DFT results

We ran r2SCAN on a sheet of AlCl3 and found that its conduction band minimum below the vacuum level is 1.9 eV. When ordered Hf₀.₂₅Ti₀.₂₅Zr₀.₅O₂ [C222, #21] is calculated with PBE, the formation enthalpy is -3.4 eV per atom. When the (010) surface of TaNb3AsP3 [Cm] (6.7 Å film) is calculated with r2SCAN, the E_vac − EF is 4.8 eV. We ran PBE on O₆PbSr₂Zr [Fm3̄m, #225] and found that its conduction-band effective mass is 0.38 m0. We ran HSE06@PBE on Cs2GaBSe6 [P21] and found that its computed band-gap energy is 2.6 eV. We ran PBEsol on the (001) surface of rock-salt LuS [Fm-3m] (5.3 Å film) and found that its surface energy σ is 0.7 J m⁻². When the (112̄0) surface plane of Al₂Ni₃Ti [P3̄m1, #164] (8.2 Å film) is calculated with PBE (remark: doubtful: it includes the strain energy of another functional's geometry), the surface energy σ is 1.7 J m⁻². We ran PBE on a substitutional Se impurity at the C site in CNTaW [Pmm2, #25] (1 in 8) and found that its near-Fermi-level density of states (DOS, window half-width ≈ 0.4 eV) is 0.135 states/eV per atom.